First-principles data

CoGa<sub>2</sub>HgSr in P4/mmm by TM → average volume per atom 20.9 Å³/atom